Computed values

Compound	Symmetry	Case	Method	Remark	Result	experimental value
BaIrPtO6	P312	-	MACE-MPA-0 (machine-learned potential)	-	volume 16 Å³/atom	-
AgAlGeS₄	I-4	[001] axis strained by +2%, remaining dimensions unchanged	SCAN0	-	onset of strong absorption (10 per μm) 4.391 eV; reflectance at 589 nm 16.55 %; refractive index at 589 nm 2.372; extinction coefficient at 589 nm 0.000; refractive index at 193 nm 2.833; extinction coefficient at 193 nm 1.143	-
Fe₆PtPdNi₂	P4mm	-	DFT (PBEsol)	-	magnetic moment 1.8 μB/atom	-
BaSrTe2O8	P-3m1	-	SevenNet-0 (machine-learned potential)	-	volume 21 Å³/atom	-
MgTlO₆I	P312	-	DFT (PBEsol)	-	elastic constant C44 38.99 GPa; Poisson's ratio (Hill average) 0.318; longitudinal speed of sound in a polycrystal 5.262 km/s; transverse speed of sound in a polycrystal 2.717 km/s; elastic Debye temperature 393.5 K	-
SiCl₄	I-43m	under 1.5 GPa pressure	HSE06+D3	-	calculated smallest direct gap 7.453 eV; hole mass (harmonic mean over directions) 1.651 m_e; median energy of the optical transitions 11.96 eV	-
C₆H₄F₄Br₂P₂	P-1	under 4.5 GPa pressure	r²SCAN+D3(BJ)	-	calculated smallest direct gap 3.036 eV	-
Ag₂IrI₆	R-3	-	DFT-LDA	-	formation energy -0.5 eV/atom	-
CrGeO3	Pmma	spins alternating (100) planes	rVV10	-	density 4.582 g/cm³; mean distance to the nearest neighbour 1.855 Å	-
BaNa6P	R-3m	-	r2SCAN meta-GGA	-	density 1.534 g/cm³; mean distance to the nearest neighbour 3.158 Å; lattice constant a 4.929 Å; lattice constant c 47.27 Å; mean distance from the P site to its 8 nearest neighbours 2.837 Å	-
MoSn₂Se₃Te₃	P3m1	-	PET-OMat-S (machine-learned potential)	doubtful: it includes the strain energy of another functional's geometry	formation energy -0.2 eV/atom	-
PbSnS2	Amm2	+2% biaxial strain in the (001) plane	rVV10	-	volume 27 Å³/atom	-
Nb5Ag3	C2/m	-	PET-OMat-S (machine-learned potential)	without LO-TO splitting	highest zone-center phonon 222 cm-1	-
LaNiSi	I4₁md	at the lattice parameters of SmNiSi	HISS	-	calculated band gap 0.0 eV	unstrained LaNiSi (I41md): band gap 0 eV (a metal, no gap)
NaSbO₃	Cmcm	-1% [010] uniaxial strain	DFT (PBEsol)	-	hole mass (harmonic mean over directions) 1.417 m_e; energy relative to the unstrained cell 1.096 meV/atom; uniaxial stress, positive in tension -2.798 GPa	-
ZrTiSSe3	Pm	-	rev-vdW-DF2	-	volume 23 Å³/atom	-
Sc₄CSeS₂	P-1	+2.4% biaxial (001) strain at constant perpendicular cell length	PET-OMat-S (machine-learned potential)	-	energy relative to the unstrained cell 14.11 meV/atom; mean in-plane stress, positive in tension 5.157 GPa	-
BBr3	P63/m	at 8 GPa	DFT-LDA	-	bulk modulus 57 GPa	-
FeRu₆Zn	P4/mmm	-	MACE-MPA-0 (machine-learned potential)	-	lowest optical phonon at the zone centre (negative if imaginary) 75.73 cm⁻¹	-
Cs₂RbVOF₅	I4mm	-	r2SCAN meta-GGA	-	magnetic moment 0.1 μB/atom	-
Cd5ZnS2Te4	P3m1	-	DFT (PBEsol)	doubtful: the gap is so narrow that the bands may be crossed or inverted	calculated smallest direct gap 0.137 eV	-
SrAsH	R3m	(0001) in-plane biaxial strain of +0.75%	r2SCAN meta-GGA	-	electron effective mass 0.38 m_e	-
YTi2N3	I4/mmm	-	AM05	-	density of states within about 0.2 eV of the Fermi level 0.412 states/eV per atom	-
BaAuAlF6	P312	at 1.5 GPa	HSE06 hybrid DFT	-	volume 16 Å³/atom	-
Li₂TlCl₅	I4mm	-	DFT (PBEsol)	doubtful: two programs disagree under PBEsol	volume 36 Å³/atom	-
PbCd₃S₄	Pm	+2.25% biaxial (001) strain at constant perpendicular cell length	LC-ωPBE	-	calculated band gap 6.2 eV	-
TlSe-type In₀.₅Ga₀.₅Se	-	I4cm starting geometry	HSE03	-	calculated band gap 0.0 eV	-
Ag₄CuIn₃	P3m1	(11-20) in-plane biaxial strain of +1.6%	PET-OMat-S (machine-learned potential)	-	energy relative to the unstrained cell 2.228 meV/atom; mean in-plane stress, positive in tension 1.166 GPa	-
CaCdNb4O12	C2/m	-	HSE06 hybrid DFT	-	lattice constant a 11.12 Å; lattice constant b 9.105 Å; lattice constant c 5.250 Å; density 5.070 g/cm³; mean distance to the nearest neighbour 2.011 Å; β of the conventional cell 118.1 °	-
vysotskite (PdS)	P42/m	+1.2% uniaxial strain along [100]	HSE06 hybrid DFT	-	calculated smallest direct gap 1.081 eV; energy relative to the unstrained cell 0.842 meV/atom; uniaxial stress, positive in tension 1.379 GPa	unstrained PdS (P42/m): band gap 1.6 eV
ordered Sr₀.₅Ca₀.₅CrO₄	I-4m2	-	PET-OMAD-S (machine-learned potential)	without LO-TO splitting	highest zone-center phonon 924 cm-1	-
ScNaV₂O₇	C2	-	HSE06 hybrid DFT	-	mean distance from the Na site to its 4 nearest neighbours 2.351 Å	-